Calculated properties

The W-Mg pair (W_Hf–Mg_Hf) in ordered Hf0.5Zr0.5O2 (Pc, monoclinic) (polar orthorhombic phase, Hf and Zr in alternate (001) planes, charge -2, spin 1, about C1 symmetry, nucleus: O with 1 W at 2.09 Å, 2 Zr at 2.16 to 2.25 Å and 1 Hf at 2.24 Å, 2.09 Å from the atom with the most spin) was studied in r2SCAN on HSE06 geometries, where its Voronoi spin population of the atom equals 0.062 electrons.

The Sn-Mg pair (Sn_C–Mg_C) in cubic diamond (carbon) (charge -1, spin 1/2, about C1 symmetry, nucleus: C with 4 C at 1.45 to 1.55 Å, 4.37 Å from the atom with the most spin) was studied in DD-PBE0 on HSE06 geometries, where its A_iso(¹³C) equals 19.4 MHz, its b(¹³C) (where A∥ = a + 2b) equals 1.37 MHz and its Voronoi spin population of the atom equals 0.015 electrons.

One impact of a neutral 25 eV H atom on bare TiN(100) slab (polar angle 0°, impact parameter 1.08 Å relative to the outermost N and 1.12 Å relative to Ti 0.2 Å below the top, 0 K, depth referenced to the highest host atom (negative above)) was studied in r2SCAN molecular dynamics (remark: the total energy wasn't well conserved; one trajectory, not a mean; leaves out the loss to the electrons, which may be larger), where its slab KE at t = 5.7 fs equals 0.11 eV, its slab KE at t = 6.8 fs equals 0.17 eV, its slab KE at t = 19.5 fs equals 1.88 eV, its slab KE at t = 25.6 fs equals 3.36 eV, its slab KE at t = 33.3 fs equals 4.42 eV and its slab KE at t = 49.1 fs equals 4.01 eV.

Re diffusion along the Σ5(310)[001] symmetric tilt GB in bcc Mo was studied in PBEsol (remark: the same calculation in r2SCAN missed its lab check), where its diffusion activation energy along [001], including any defect formation equals 2.60 eV, its diffusion activation energy along [1-30], including any defect formation equals 2.73 eV, its change in diffusion activation energy from bulk to boundary (direction of lowest activation energy) equals -1.72 eV and its ΔQ + E_seg for the direction of lowest activation energy, with ΔQ = Qgb − Q_bulk equals -1.88 eV.